Computed values

compound	symmetry	case	method	remark	γ_surf [J m⁻²]
Sr3Fe2O5Cl2(001)	I4/mmm, #139	-	r²SCAN+U	-	0.1
Rb4Hf4Ge3O16	P-4	(100) surface	r2SCAN	-	0.7
LiCrN2(102)	I-42d, #122	-	r2SCAN	-	1.4
Zr5Al3C(21-30)	P63/mcm, #193	-	r2SCAN	-	1.9
RhPt	R-3m	(01-15) surface	r2SCAN	-	2.2
BaAl2Ge2	I4/mmm	(116) surface	r2SCAN	-	0.7
ScGa3S6(11-21)	P31, #144	-	r2SCAN	-	0.5
KNbN2(101)	I-42d, #122	-	r2SCAN	may be polar	1.4
HfNbO4	Cmmm	(100) surface	r²SCAN+rVV10	-	1.1
Ba6PbO8(111)	Fm-3m, #225	-	r2SCAN	-	0.7
ordered Mg0.5Cd0.5S(11-20)	R3m, #160	-	r2SCAN	-	0.6
chalcopyrite ZnSiP2(110)	-	-	r2SCAN	-	1.0